- beta-Ga2O3 (C2/m), K on Ga's site, charge +2, spin 2, on the Ga site with 4 O at a mean 1.84 Å, about C1 symmetry: r2SCAN on HSE06 geometries (remark: a lower, rearranged state exists; the ground state is unsure) N↑ − N↓ summed over all Ga atoms -0.08 electrons, N↑ − N↓ summed over all K atoms 0.08 electrons, N↑ − N↓ summed over all O atoms 4.00 electrons
- gaseous NiMe2(cod), name: (1,5-cyclooctadiene)dimethylnickel: G0W0@ωB97X-D3(BJ)//ωB97X-D3(BJ) (remark: not checked against measurements) ionisation energy of occupied level 25, counted from the highest, degenerate levels grouped 20.8 eV, ionisation energy of occupied level 26, counted from the highest, degenerate levels grouped 22.0 eV, ionisation energy of occupied level 27, counted from the highest, degenerate levels grouped 22.7 eV, ionisation energy of occupied level 28, counted from the highest, degenerate levels grouped 24.9 eV, ionisation energy of occupied level 29, counted from the highest, degenerate levels grouped 26.5 eV